## hexagonal Ru (space group No. 194), Mo impurity on the (0001) surface, one Mo adatom for each 8.1 Å of step, occupying an hcp hollow on the terrace, with the square-microfaceted close-packed A step, on a non-reconstructed (01-19) vicinal face whose terraces average 10.5 Å across and are bounded alternately by A and B steps
PBEsol results
remark: converged only to about 0.04 eV
change in the work function from the clean surface's: -0.29 eV

## cubic Rh (space group No. 225), O adatom on the (111) surface, step adsorption of O on unreconstructed Rh(557), A steps ({100} microfacets), 13.1 Å wide terraces, 1 O per 8.0 Å of step, binding to 2 Rh in the edge row
PBEsol results
remark: converged only to about 0.04 eV
change in the work function from the clean surface's: 0.32 eV

## cubic Cu (space group No. 225), Ru impurity on the (111) surface, surface: unreconstructed (557), step type: A, terrace width: 12.4 Å, step length per Ru: 7.6 Å, site: step-attached adatom
PBEsol results
remark: converged only to about 0.04 eV
change in the work function from the clean surface's: -0.07 eV

## cubic Pt (space group No. 225), Cu impurity on the (111) surface, Cu substituting for a mid-terrace surface Pt atom on unreconstructed vicinal (332), close-packed B-type steps (triangular microfacet), terrace width 12.8 Å, one Cu per 8.3 Å of step
PBEsol results
remark: converged only to about 0.04 eV
change in the work function from the clean surface's: -0.10 eV

## cubic Ag (space group No. 225), S adatom on the (111) surface, S in a mid-terrace fcc site on unreconstructed vicinal (332), coordinated to 3 terrace Ag, close-packed B-type steps (triangular microfacet), terrace width 13.2 Å, one S per 8.6 Å of step
PBEsol results
remark: converged only to about 0.04 eV
change in the work function from the clean surface's: 0.26 eV

## Mo (space group Im-3m), adsorbed atomic N on the (110) surface, unreconstructed, with the step along [1-11], on the vicinal (5 4 -1) surface with terraces 11.5 Å wide, one N per 8.1 Å of step, with N in the terrace's middle, bonded to 3 Mo of the terrace
PBEsol results
remark: converged only to about 0.04 eV
change in the work function from the clean surface's: 0.08 eV